Crystal	Space group	Method	Remark	Result
NiPd7Al8	Cm	HSE06	-	calculated E_gap 0.00 eV
perfluoropentacene (C22F14)	C2/m	rVV10	without LO-TO splitting	maximum zone-center phonon frequency (no LO-TO splitting) 2230 cm-1
rhombohedral yttrium oxychloride	-	HSE06+D3	-	incompressibility 37 GPa
NbTiSn2Se8	C2/m	OFR2	doubtful: it includes the strain energy of another functional's geometry	ΔHf -0.67 eV per atom